crystal  symmetry  case  method  remark  result
magnesium oxide (MgO)  -  Ag substitutional on Mg (AgMg), in its lowest form at each charge  r²SCAN  not checked against measurements  acceptor level (0/-) above Ev 2.07 eV; pressure coefficient of ε(0/-1) − EV 25 meV/GPa; pressure derivative of the (0/-1) level depth below the conduction-band minimum 37 meV/GPa
the gas-phase dissociative ionization e⁻ + AlH3 → AlH2⁺ + H + 2 e⁻  -  -  PBE0-D3(BJ)//ωB97X-D3(BJ)  not checked against measurements  thermochemical threshold Eth(0 K) 10.59 eV
single Ru atom on unsupported 1H-phase MoSe₂ monolayer with a pore left by removing one Mo and its full shell of six Se  -  -  r²SCAN+rVV10  not checked against measurements; the empty opening is metastable; a trap on the path costs more to leave; leaving the opening costs more  activation energy for penetration of the sheet from the site where it lands 0.51 eV
amorphous mixed oxide of indium, gallium and zinc in the atomic proportions 1:1:2  -  In atom (bonded to 6 O; to 5 O without the defect; 2.76 Å from the defect) at an O vacancy holding two H (charge +2; as one H on metal and a hydroxyl; the missing O was bonded to 2 In and 2 Zn; nearest metals In at 2.0 Å, Zn at 2.5 Å, In at 2.8 Å, Zn at 3.1 Å and Zn at 3.5 Å)  HSE06 on r²SCAN geometries  such values missed their lab check, which had only other elements; a learned potential made the glass  ¹¹⁵In NMR quadrupolar coupling parameter C_Q 268 MHz
Ba–Ta pair (neutral atoms, isolated)  -  lowest electronic state found, positive if the Ta end is positive  scalar-relativistic r²SCAN  -  dipole moment function μ(R) at R = 0.4 Å 0.75 D; dipole moment function μ(R) at R = 0.45 Å 2.75 D; dipole moment function μ(R) at R = 0.5 Å 2.36 D; dipole moment function μ(R) at R = 0.6 Å -2.39 D; dipole moment function μ(R) at R = 0.7 Å -4.54 D; dipole moment function μ(R) at R = 0.8 Å -6.23 D
amorphous Si₃N₄ with surface densities of 4.3 NH₂ and 4.3 NH per nm²  -  reaction [C2H2N3]* + Hf(NMe2)4 → NMe2* + [C2H2N3]Hf(NMe2)3 (Hf(NMe2)4 = tetrakis(dimethylamido)hafnium) at a full inhibitor layer of 1,2,4-triazole (bound by triazole + NH2* → C2H2N3* + NH3; 3.4 per nm²), 1.16 nm² cell  ωB97M-V//r²SCAN+rVV10  not checked against measurements; its edge-sharing tetrahedra may be unusually reactive; one patch of a glass that a learned potential made; the slab has a lower form  transition-state energy referenced to the reactants at infinite separation 0.26 eV; reaction barrier from the adsorbed state 1.54 eV; reaction energy to the adsorbed products, relative to the separated reactants -2.04 eV; reaction energy between isolated reactants and isolated products -0.96 eV
gaseous CHF2O  -  name: difluoromethoxy radical  binary-encounter-Bethe (BEB) theory on Hartree-Fock orbitals with an ωB97M-V threshold  not checked against measurements  electron energy at the peak of the ionisation cross section 118 eV
amorphous In-Ga-Zn oxide (In:Ga:Zn = 2:1:2)  -  O atom (bonded to 2 In and 1 Zn; 2.67 Å from the defect) at an O vacancy (charge +2; the missing O was bonded to 1 In, 1 Ga and 1 Zn; nearest metals Zn at 2.3 Å, Ga at 2.7 Å, In at 3.0 Å, In at 3.1 Å and Ga at 3.4 Å)  HSE06 on r²SCAN geometries  such values missed their lab check; a learned potential made the glass  ¹⁷O QCC (C_Q) 5.73 MHz
reaction Ni(CH2CCH2)* → Ni* + CH2CCH2* on Ni-terminated δ-Ni2Si(100) (axes b < a < c)  -  -  harmonic transition-state theory on rev-vdW-DF2  this method missed its lab check on barriers  log10(kf/s⁻¹) at 200 °C 8.7; log10(kf/s⁻¹) at 300 °C 9.4; log10(kf/s⁻¹) at 400 °C 9.9; log10 of the reverse rate coefficient in s⁻¹ per surface site at 300 °C, for unit coverages of the reacting species 10.5
HfO2  Pca21  interstitial H next to interstitial H, charge +1, spin 1/2, about C1 symmetry, nucleus: O with 4 Hf at 2.11 to 2.29 Å, 2.66 Å from the atom with the most spin  r²SCAN on HSE06 geometries  this charge is never the stable one; the electron may be partly the host's own  ¹⁷O nuclear quadrupole coupling e²Qq/h 1.02 MHz; Voronoi spin population of the atom 0.071 electrons
aqueous-phase oxidation of the Ge-H bond in the GeH(GeH₃)₂-H cluster model of Ge by the HO₂⁻ anion  -  6 further explicit waters, etchant at 1 mol/L, one-step oxidation  ωB97M-V/SMD//B3LYP-D4  this method missed its lab check; the change with temperature is unreliable; probably too high, as this functional overestimates saddles with a long O-O bond; ωB97M-V's barriers for Ge and SiGe are far above those from measured etch rates  Gibbs free energy barrier at 80 °C (largest rise from the reactants or any preceding minimum) 139.9 kJ/mol; log10 k (Eyring, per bond, k in s⁻¹, 80 °C, 1 M etchant) -7.8
SiO₂ on Si₀.₇₅Ge₀.₂₅(001) coherently strained to Si  -  Si dangling bond (backed by two Si and one Ge, a centre of the Pb family) near the interface, 0.9 Å into the Si0.75Ge0.25 from interface 1, Fermi level at the VBM of Si0.75Ge0.25, against H2 molecules  r²SCAN  one site in one model; not checked against measurements  E^f (q = +1), H-passivated site as reference 1.39 eV; E^f (q = 0), H-passivated site as reference 1.11 eV; E^f (q = -1), H-passivated site as reference 1.44 eV